First-principles data

We ran r²SCAN+U on Bi4Cu3V2O14 (P-1, triclinic) and found that its energy of formation is -1.6 eV/atom.